Simulation summary

1. α-trisilicon tetranitride [P31c], Taᵢ: DFT (r2SCAN) Bader charge of the Ta atom in charge state -3 0.76 e
2. zincite (zinc monoxide), Taᵢ: DFT (r2SCAN) (remark: this charge state isn't settled) Bader charge of the Ta atom in charge state +5 3.00 e